TcNbO₄ [I4₁md] | r2SCAN meta-GGA | principal EFG component Vzz at the Nb site: -7.38 ×10²¹ V/m² | niobium electric field gradient (EFG) asymmetry parameter: 0.72 | Nb NQCC (absolute value): 57.1 MHz | maximum niobium nuclear quadrupole resonance (NQR) frequency: 9.11 MHz | principal EFG component Vzz at the Tc site: 0.93 ×10²¹ V/m² | technetium electric field gradient (EFG) asymmetry parameter: 0.19